DFT results

ωB97M-V//ωB97X-D3(BJ) (ωB97X-V for some structures) predicts that the gas-phase silylation Ru(C2H5)Cp(CO)2 + SiH4 → Ru(C2H5)(SiH3)(CO)2 + CpH (remark: not checked against measurements) has a heat of reaction ΔH at 298 K of 140.5 kJ mol⁻¹, a reaction Gibbs energy ΔrG at 100 °C and 1 bar of 123.3 kJ mol⁻¹, a reaction Gibbs energy ΔrG at 200 °C and 1 bar of 118.5 kJ mol⁻¹, a reaction Gibbs energy ΔrG at 300 °C and 1 bar of 113.8 kJ mol⁻¹ and a reaction Gibbs energy ΔrG at 400 °C and 1 bar of 109.0 kJ mol⁻¹.
r²SCAN + Boltzmann transport with a constant mean free path predicts that CaCu5 (space group P6/mmm) (r2SCAN structure) (remark: not checked against measurements) has a three-axis average of the transverse orbital MR at a field-mean free path product of 100 T nm of 3.0 %, a three-axis average of the transverse orbital MR at a field-mean free path product of 1000 T nm of 56 %, a longitudinal Lorentz-force magnetoresistance Δρ/ρ0 (three-axis mean, B × mean free path = 100 T nm) of 1.4 % and a longitudinal Lorentz-force magnetoresistance Δρ/ρ0 (three-axis mean, B × mean free path = 1000 T nm) of 23 %.
transition-state theory on r²SCAN+rVV10 predicts that the reaction OH* + AcOH → OAc* + H2O (AcOH = acetic acid) on amorphous Al2O3 with 7.2×10¹⁴ OH/cm² (in-plane cell area 1.11 nm², pressure of the gas 10 Pa) (remark: this method missed its lab check on sticking probabilities; includes a surface proton's move; one patch of a glass that a learned potential made; the slab has a lower form; with estimated vibrations) has a kB T² d ln k/dT for the reaction from the adsorbed state at 250 °C of 0.64 eV, a log10 of the frequency factor for reaction of the adsorbed molecule in s⁻¹ at 250 °C of 13.4 and a log10[k(250 °C)/s⁻¹] for the adsorbed precursor state reacting of 7.3.
r2SCAN predicts that O on N's site in a stack of amorphous HfO2 and amorphous SiO2 between TiN(001) electrodes with 1.7 more O per nm² (in the electrode's outer plane at interface 1 (with the amorphous HfO2), at a site bonded to 5 Ti, 8.6×10¹³ per cm²) (remark: one site in one model; not checked against measurements) has an E_f(EF,electrode) relative to molecular O2 and molecular N2 of -2.34 eV.
PBEsol gives a supported W_2 cluster on θ-TaN(0001) terminated by a complete NH layer at the next N positions (unreacted with the surface) (remark: the same calculation in r2SCAN+rVV10 missed its lab check; rests on an intact structure that is metastable against reacting with the surface; an idealized termination) an energy of the heaped or upright form less the flat-lying form of 0.88 eV.
ωB97M-V//r²SCAN+rVV10 gives a full inhibitor layer of CF3C2H4SH (bound by CF3C2H4SH + NH2* → C3H4SF3* + NH3) on amorphous Si3N4 with 4.3 NH2 and 4.3 NH per nm² (1.16 nm² cell, 3.4 molecules per nm²) (remark: r2SCAN+rVV10 missed its lab check on layers' densities and losses; one patch of a glass that a learned potential made; the slab has a lower form; this layer may not form) a reaction energy per molecule, averaged over the layer of -0.31 eV and a reaction energy of putting back the most weakly held molecule of -0.17 eV.
PBEsol (partly with r²SCAN force constants) + T-matrix and Boltzmann transport gives a Pt_Ga center in monoclinic gallium sesquioxide (octahedral Ga site, +1 charge state, phonon-carrier scattering neglected, defect concentration 1×10²⁰ cm⁻³, 300 K, RTA) (remark: the same calculation in r2SCAN missed its lab check on dopants that give free carriers; the defect's scattering is probably a little low) a frequency below which phonons contribute 50% of κL of 2.1 THz and a MFP at the 50% point of the phonon thermal conductivity accumulation function of 70 nm.
harmonic transition-state theory on RPBE//rev-vdW-DF2 gives Al(CH3)3* dissociation to Al(CH3)2* and CH3* on the Al-terminated RuAl(100) surface at a precoverage of 22.3 Ru nm⁻² (A = 1.07 nm²) (remark: the program warned about an electronic state; the layer is metastable; no saddle was found on the path; may be too fast, as any rise to the separated fragments isn't counted) a log10 of the reactive sticking coefficient at 300 °C of 0.0.
LDA gives polar orthorhombic ZrO2 (space group 29) with cation-site Dy at 6.25% and compensating O vacancies on 1.56% of the O sublattice (mechanically free, single SQS configuration Zr30Dy2O63, uniform polarization flip, spacer layers turn polar and polar layers turn into spacers) (remark: the same calculation in r2SCAN+rVV10 missed its lab check; real films switch at far lower fields) a theoretical intrinsic coercivity from the steepest slope of the polarization-reversal path, forward of 8.7 MV/cm and an intrinsic coercive field for backward switching, from the steepest slope of the energy path of 7.1 MV/cm.
harmonic transition-state theory on r²SCAN+rVV10//rev-vdW-DF2 predicts that bond scission in SiClF* yielding SiF* + Cl* on hexagonal MoSi2(10-11) terminated by Si atoms (remark: the same calculation in rev-vdW-DF2 missed its lab check on barriers; the surface itself rearranges) has a log10 of the forward rate coefficient in s⁻¹ at 200 °C of 7.7, a log10 of the forward rate coefficient in s⁻¹ at 300 °C of 8.5, a log10 of the forward rate coefficient in s⁻¹ at 400 °C of 9.1 and a log10 of the reverse rate constant in s⁻¹ at 300 °C, per site at unit coverages of 5.0.
HSE06+D3(BJ)//r²SCAN+rVV10 predicts that a single Ir adatom on Si(111), with one CH3 on each top Si atom (unreacted with the surface) (remark: the same calculation in r2SCAN+rVV10 missed its lab check; may include a change of the surface itself; an atom lies within the surface; rests on an intact structure that is metastable against reacting with the surface) has an adatom binding energy Eb, free-atom reference (positive = bound) of 3.50 eV.
r²SCAN+rVV10//rev-vdW-DF2 gives protonation of adsorbed acac by N2H4* to form Hacac* and NH2NH* on Ru(0001) (Hacac: acetylacetone (enol), acac: acetylacetonate) (remark: the same calculation in rev-vdW-DF2 missed its lab check; close to its periodic image, so may depend on the cell's size; a lower minimum lies just before the saddle) an activation energy relative to the separately adsorbed reactants of 0.23 eV.
r²SCAN-D4//ωB97X-D3(BJ) gives the gas-phase dissociative electron attachment e⁻ + AsH2(OtBu) → AsH2⁻ + OtBu (remark: not checked against measurements) a thermodynamic threshold energy at 0 K of 1.42 eV.
rev-vdW-DF2 gives N absorbed interstitially just under the Al-terminated (001) surface of CuAl2 (θ phase) (N coverage of 1.4 atoms/nm², most favorable site at most 2.15 Å beneath the surface) a lowest of three vibrational eigenfrequencies with only the N atom free to move of 375 1/cm, a second lowest of the three N normal-mode frequencies in a rigid host of 573 1/cm and a highest of the three N normal-mode frequencies in a rigid host of 661 1/cm.
optB88-vdW//rev-vdW-DF2 gives the cleavage of adsorbed Si3H8 into adsorbed SiH3SiH2SiH2 and one H adatom on the Si-terminated (021) face of TiSi2 in the C49 structure (lattice constants ordered a < c < b) (remark: the same calculation in rev-vdW-DF2 missed its lab check; the barrier may be too low, as DFT didn't follow the whole path) a transition-state energy relative to the gas-phase reactant of -0.60 eV.
r²SCAN on HSE06 geometries gives F on O's site next to F on O's site in alpha-quartz SiO2 (space group P3221) (charge -1, spin 1/2, about C1 symmetry, nucleus: Si with 3 O at 1.65 to 1.68 Å and 1 Si at 2.35 Å, 2.35 Å from the atom with the most spin) (remark: this charge is never the stable one; the isotropic part lacks core polarization) an isotropic part of the ²⁹Si hyperfine tensor of -517 MHz and an A_dip(²⁹Si) (A∥ = A_iso + 2A_dip) of -25.0 MHz.
LAK on r²SCAN geometries predicts that an O atom (bonded to 1 In and 2 Zn; 1.51 Å from the defect) at interstitial H (charge +1; as a hydroxyl; nearest metals Zn at 2.3 Å, Zn at 2.3 Å, Zn at 2.5 Å, Zn at 2.5 Å and In at 2.6 Å) in In-Zn-O in the amorphous phase (In:Zn at. ratio 1:3) (remark: such values missed their lab check; a learned potential made the glass) has a C_Q(¹⁷O) of 3.26 MHz.
ωB97X-D3(BJ) gives the ligand redistribution MoO2Cl2(g) + AlH(CH3)2(g) → MoH(O)2Cl(g) + Al(CH3)2Cl(g) an activation entropy at 298 K and 1 bar relative to the separated reactants on the singlet surface of -172.4 J/(mol K) and a zero-point vibrational energy contribution to the enthalpy of activation from separated reactants along the singlet path of 8.2 kJ mol⁻¹.
ωB97M-V//r²SCAN+rVV10 predicts that the reaction Ni* + 2 Cl* + 2 HCOOH(g) → Ni vacancy + Ni(HCOO)2(g) + 2 HCl(g) at a top Ni atom (originally bonded to 5 Cl) on NiCl2 (10-14) (cell area 1.44 nm²) (remark: r2SCAN+rVV10 missed its lab check on which materials etch; another spin state is close in energy) has an overall reaction energy per atom removed of 3.78 eV.
G0W0 from r²SCAN + r²SCAN+rVV10 relaxation energies predicts that Si on S's site in 2H-WS2 (space group P63/mmc) (remark: not converged with the cell's size; not checked against measurements) has an E(−1/−2) - E_VBM of 1.32 eV.
LDA gives a (001) superlattice of rock-salt MgO and BeO (2 and 1 cation planes in turn, stress-free, space group Cmc21, pseudocubic axes a ≤ b, single domain at 0 K and fixed strain) (remark: not checked against measurements; the rock-salt cell is probably only metastable; functionals give different forms of the rock-salt cell; functionals disagree over twofold along one direction; functionals give different space groups; r2SCAN+rVV10 misses the rise in permittivity seen in real (Be,Mg)O films) a directionally averaged static relative permittivity εr of 18.2, an out-of-plane static dielectric constant of 33.8, a static relative permittivity along the a axis of 10.4, a total (electronic + ionic) dielectric constant along b of 10.5 and a static k value in the c direction of 33.8.
r2SCAN gives an O atom (bonded to 3 In and 1 Ga at 2.00 to 2.42 Å) in amorphous mixed oxide of indium, gallium and zinc in the atomic proportions 4:1:1 (no defects, quench #4) (remark: such values missed their lab check; a learned potential made the glass) a C_Q(¹⁷O) of -3.83 MHz and an EFG tensor asymmetry of 0.47.
optB88-vdW//rev-vdW-DF2 predicts that the (100) surface plane of NiSi2 (nickel disilicide) (space group Fm-3m) (outer planes as cut: Ni/Si2/Ni/Si2 at depths of 0.0/1.4/2.7/4.1 Å) (remark: not checked against measurements; in this method the crystal is unstable against its neighbouring phases) has an E_surf (at mid-range chemical potentials) of 1.68 J/m2.
HSE06-D3(BJ)//r²SCAN+rVV10 gives the etch step *AlF + *N + HF(g) + HF(g) → *AlF-F + *N-H + HF(g) (HF splitting its H-F bond over AlF and N, with a second HF as the proton's relay) on AlN(10-10), with one F on each top Al and one H on each top N (0.93 nm² cell) (remark: not checked against measurements) a ΔE_ads of the co-adsorbed reactant pair (negative if favorable) of -0.97 eV, a ΣE(isolated products) − ΣE(isolated reactants) of 0.22 eV, a reaction energy from separated reactants to adsorbed products of -0.22 eV and a desorption energy of the gas-phase product of 0.44 eV.
ωB97X-D3(BJ) predicts that gaseous Ru(dmpd)2 (name: bis(2,4-dimethylpentadienyl)ruthenium) has a center-to-ligand d_min(Ru–C) of 2.150 Å, a maximum centre-to-ligand Ru–C distance of 2.199 Å and a dmpd-Ru-dmpd angle of 169 degrees.
TASK predicts that the H interstitial at SiO2/4H-SiC interfaces on the two polar faces (2.4 Å into the 4H-SiC from interface 2, the C face, (000-1), of 4H-SiC against SiO2, bonded to 1 C + 1 Si at charge +1, bonded to 1 C at charge -1) (remark: one site in one model; the same calculation in HSE06 missed its lab check) has a disproportionation energy U_eff for 2 D^q → D^(q+1) + D^(q−1), q = 0 of 2.00 eV.
LDA gives the polar Pca2₁ phase of HfO2 with 6.25 cat.% Sc and 6.25 cat.% Ta (cell and ions relaxed to zero stress, single Hf28Sc2Ta2O64 SQS cell, single-domain state, 1 along the long axis, 3 along P measured from the fluorite phase) (remark: not checked against measurements) a piezoelectric strain coefficient d33 of -2.4 pm/V, a piezoelectric strain coefficient d31 of -1.7 pm/V, a piezoelectric strain coefficient d32 of -1.8 pm/V, a piezoelectric strain coefficient d15 of -1.8 pm/V, a piezoelectric strain coefficient d24 of 7.5 pm/V and a d33,f (clamped film, along c) of -3.62 pm/V.
r2SCAN gives an H-occupied O vacancy in amorphous In-Zn oxide with In:Zn = 2:1 (one H–In bond (1.79 Å) and one H–Zn bond (1.81 Å), first O neighbour of H at 2.48 Å, defect in the +1 charge state) (remark: a learned potential made the glass; this method's wavenumbers just missed their lab check) a highest hydrogen mode frequency, harmonic of 1568 1/cm and a net charge on H by Bader partitioning of -0.40 e.
r2SCAN gives CrB-type nickel monoboride (remark: not checked against measurements) a G/A (ballistic) across (001) of 0.847 ×10¹⁵ S/m², a G/A (ballistic) across (100) of 0.583 ×10¹⁵ S/m², a G/A (ballistic) across (010) of 0.704 ×10¹⁵ S/m², a G/A (ballistic) across (110) of 0.604 ×10¹⁵ S/m², a G/A (ballistic) across (101) of 0.679 ×10¹⁵ S/m² and a G/A (ballistic) across (011) of 0.796 ×10¹⁵ S/m².
ωB97M-V//ωB97X-D3(BJ) predicts that the gas-phase ion-pair formation e⁻ + SiHMe → SiH⁺ + CH3⁻ + e⁻ (remark: not checked against measurements) has a thermodynamic threshold energy at 0 K of 10.87 eV.
HSE06 (relaxed in HSE06) gives nitrogen incorporated in place of oxygen in an amorphous In-Zn-O network (In-to-Zn ratio of 1 to 2) (at an O site with original Zn–O bond lengths of 1.86, 1.90 and 1.90 Å) (remark: a learned potential made the glass; not checked against measurements, and a related check on crystals missed; one site in one model) an E_CBM - E(+1/0) of 0.50 eV, an E_CBM - E(0/−1) of 0.36 eV, an E(+1/−1) - E_VBM of 1.83 eV, an E(+1/0) - E_VBM of 1.76 eV and an E(0/−1) - E_VBM of 1.90 eV.
r²SCAN+rVV10 gives the reaction Na-O + H2O → Na-OH + H-O of one molecule with one Na-O bond in a-Na2Si2O5 (for cleavage of one typical Na–O bond of length 2.33 Å, Na center bound to 5 O, departing O bound to 1 Si and 3 Na, angles at O of 94°, 101° and 113° to the bond) (remark: a learned potential made the glass; other bonds change too; the attacked bond doesn't fully break) a zero-point vibrational energy (ZPVE) correction to the saddle-point energy relative to the free molecule and the gas-free glass of 0.09 eV and a zero-point energy correction to the reaction energy (relative to the free gas and the empty glass) of 0.12 eV.